When wurtzite GaN with Ca on 12.5% of the cation sites and Si on 12.5% of the cation sites (stress-free, one quasi-random Ga36Ca6Si6N48 cell) is calculated with r2SCAN+rVV10, the effective coordination number of gallium is 3.8, the average length of bonds to Ga is 1.945 Å, the effective coordination number of silicon is 3.9, the average length of bonds to Si is 1.780 Å, the effective coordination number of calcium is 4.0 and the average length of bonds to Ca is 2.244 Å.
When GaN with 8.33% cation-site Lu doping in the layered-hexagonal (h-BN-type) phase, layers held planar (wz (0001) in-plane lattice, ε∥ = -3%, 1 SQS, Ga44Lu4N48) is calculated with r2SCAN+rVV10, the effective coordination number of gallium is 3.2, the average length of bonds to Ga is 1.853 Å, the effective coordination number of lutetium is 4.4, the average length of bonds to Lu is 2.174 Å, the effective coordination number of nitrogen is 3.1 and the average length of bonds to N is 1.860 Å.
We ran r2SCAN+rVV10 on rock salt Ga0.75Sc0.25N with In on 12.5% of the cation sites (stress-free, one quasi-random Ga30Sc12In6N48 cell) and found that its effective coordination number of gallium is 5.8, its average length of bonds to Ga is 2.137 Å, its effective coordination number of scandium is 5.9, its average length of bonds to Sc is 2.208 Å, its effective coordination number of indium is 5.9 and its average length of bonds to In is 2.240 Å.
When wurtzite-type GaN with scandium substituted on 33.3% of the cation sites (0 GPa, Ga32Sc16N48 quasirandom supercell, single configuration) is calculated with r2SCAN+rVV10, the effective coordination number of gallium is 4.0, the average length of bonds to Ga is 1.959 Å, the effective coordination number of scandium is 4.0, the average length of bonds to Sc is 2.077 Å, the effective coordination number of nitrogen is 3.9 and the average length of bonds to N is 1.991 Å.
We ran r2SCAN+rVV10 on wurtzite-type GaN with indium substituted on 33.3% of the cation sites ((0001) layer biaxially strained by 0%, one Ga32In16N48 quasirandom cell, no configurational averaging) and found that its effective coordination number of gallium is 4.0, its average length of bonds to Ga is 1.960 Å, its effective coordination number of indium is 4.0, its average length of bonds to In is 2.130 Å, its effective coordination number of nitrogen is 3.8 and its average length of bonds to N is 2.000 Å.
When layered hexagonal (held flat) GaN with Nd on 4.17% of the cation sites (stress-free, one quasi-random Ga46Nd2N48 cell) is calculated with r2SCAN+rVV10, the effective coordination number of gallium is 3.5, the average length of bonds to Ga is 1.943 Å, the effective coordination number of neodymium is 4.4, the average length of bonds to Nd is 2.278 Å, the effective coordination number of nitrogen is 3.4 and the average length of bonds to N is 1.945 Å.
We ran r2SCAN+rVV10 on wz-GaN:Ca,Hf with 4.17% Ca and 4.17% Hf as percentages of all cation sites (0 GPa, Ga44Ca2Hf2N48 quasirandom supercell, single configuration) and found that its effective coordination number of gallium is 4.0, its average length of bonds to Ga is 1.950 Å, its effective coordination number of calcium is 4.0, its average length of bonds to Ca is 2.243 Å, its effective coordination number of hafnium is 4.0 and its average length of bonds to Hf is 2.039 Å.
We ran r2SCAN+rVV10 on rock salt Ga0.75Sc0.25N with Y on 4.17% of the cation sites (stress-free, one quasi-random Ga34Sc12Y2N48 cell) and found that its effective coordination number of gallium is 5.9, its average length of bonds to Ga is 2.136 Å, its effective coordination number of scandium is 5.9, its average length of bonds to Sc is 2.198 Å, its effective coordination number of yttrium is 5.9 and its average length of bonds to Y is 2.269 Å.